Computed values

With DFT-HSE06, we obtain for PbBiTe₃ in P2₁/m, #11 a calculated band gap E_g of 0.00 eV.